Simulation summary

rhombohedral Ca₃Na₂I₈ (R3̄m), temperature: 300 by Boltzmann equation in PET-MAD, on a structure that the potential relaxed and DFT didn't -> mean ratio of phonon linewidth to phonon frequency at 300 K from the Boltzmann equation with MLIP force constants 9.6 %
orthorhombic SmSI (Pmmn), temperature: 300 by Boltzmann equation in PET-OMat, on a structure that the potential relaxed and DFT didn't -> mean ratio of phonon linewidth to phonon frequency at 300 K from the Boltzmann equation with MLIP force constants 9.6 %